First-principles data

Crystal; Case; Functional; Remark; Result
α-cristobalite SiO2(101) slab carrying 4.9 NH2 per nm² of surface; "Al atom (in C4H10AlO; bonded to O and C, and to 2 N of the surface) of the adsorbed product of the step N-H* + AlMe2(OiPr) → N-AlMe(OiPr)* + CH4, coverage 0.61 per nm²"; HSE06 ΔSCF on r2SCAN+rVV10 geometries; "not checked against measurements; one of several forms of this termination; the surface is metastable, as it has a lower form; the product may have lower forms"; Al 2p3/2 core-level shift relative to Al bonded to O and 2 C in gas-phase AlMe2(OiPr) -1.89 eV
F/AlN(0001) at θ = 0.75 F per surface Al; "surface Al atom (bonded to 3 N, and to C of the adsorbate; 1.6 Å below the adsorbate-free surface's top heavy atom) beside reacted ZnEt2 (split into C2H5Zn (on F) and C2H5 (on Al)), coverage 1.00 per nm²"; PBEsol ΔSCF on r2SCAN+rVV10 geometries; "its lab check passed, but had no case like this; the slab has an unscreened polarization field; the slab's own field lowers the top's lines by roughly 0.55 eV against the substrate's; other products may be lower"; Al 2p3/2 binding energy shift relative to the substrate peak -0.85 eV
bare amorphous Al2O3; "surface Al atom (bonded to 3 O, and to N of the adsorbate; 0.1 Å below the adsorbate-free surface's top heavy atom) beside intact adsorbed SiMe3(NMe2), coverage 0.90 per nm²"; HSE06 ΔSCF on r2SCAN+rVV10 geometries; "its lab check passed, but had no case like this; one small patch, and a learned potential made the glass; at best metastable, as a reacted form is lower"; Al 2p3/2 binding energy shift relative to the substrate peak -0.99 eV